Computed values

Crystal, Symmetry, Case, Functional, Electron affinity [eV]
Ga2AlB2P5, Cm, "(010) surface, 5.3 Å film", DFT-r2SCAN, 5.3
SrAuP, #187, "(11-20) surface, 6.4 Å film", MS1, 3.5